Simulation summary

At the PBEsol level, Sn₃SSeTe [C2] (remark: doubtful: it relaxed to a cell whose proportions differ from the given one's by over 8%) shows a calculated energy gap of 0.00 eV.

According to PBEsol, HfBi$_{2}$BaO$_{6}$ [R3] (+0.75% shear deformation between [0001] and [1$\bar{1}$00]) (remark: doubtful) has a reciprocal of the direction-averaged inverse hole effective mass of 1.774 m0.

According to HSE06, Ta6CN5 [Amm2] has a calculated energy gap of 0.00 eV.

According to HSE06, Sc2NiAl3 [R-3m] (remark: without LO-TO splitting) has a highest Γ-point phonon frequency of 444 cm^-1.

At the WC level, Sr$_{3}$AsClBr$_{2}$ [P4/mmm] shows a calculated energy gap of 1.47 eV.

According to PBEsol, γ-Sn$_{2}$Bi$_{2}$O$_{7}$ ((110) in-plane biaxial strain of +1%) has a m$_{e}$* of 0.38 m0.

According to PBEsol+SOC, InNi$_{2}$Co [P4/mmm] has a mean density of states in a window of roughly ±0.2 eV centred on E$_{F}$ of 1.222 states/eV per atom, a maximum local spin moment of 1.622 μB and a largest absolute orbital contribution to an atom's magnetic moment of 0.104 μB.

At the AM05 level, TiAg [Fd-3m] shows a net spin moment of 0.39 μB per atom.

According to GFN1-xTB (tight binding), β-Sn [I41/amd] (+6.75% shear strain between [110] and [001]) has an energy relative to the unstrained structure of -3.469 meV/atom and a shear stress τ of -0.851 GPa.

According to HSE06, LiNbO3-type TiMgO$_{3}$ ((0001) in-plane biaxial strain of +2%) has an ε$_{zz}$ (z normal to the (0001) plane) of -1.271 %.

At the PET-OMAD-S (machine-learned potential) level, Bi$_{4}$Al$_{2}$CaBa [Imma] shows a volume per atom of 29.4 Å3/atom.

At the r2SCAN level, InPbSb [P63mc] shows a mean density of states in a window of roughly ±0.2 eV centred on E$_{F}$ of 0.353 states/eV per atom.

According to r2SCAN, Au$_{4}$Ti [I4/m] (under uniaxial strain of +3% in the [110] direction, other dimensions fixed) has a mean density of states in a window of roughly ±0.2 eV centred on E$_{F}$ of 0.643 states/eV per atom, an energy relative to the unstrained structure of 9.001 meV/atom and a uniaxial normal stress (compression negative) of 5.375 GPa.

According to HSE06, RhCoAgF$_{6}$ [P312] has a net spin moment of 0.33 μB per atom.

At the PET-OMat-S (machine-learned potential) level, TlSr$_{3}$ [P4/mmm] (at the lattice parameters of Sr$_{3}$Al) shows a bulk modulus of 17 GPa.

At the BLYP level, MgSc2CSn [P4/mmm] shows a bulk modulus of 86 GPa.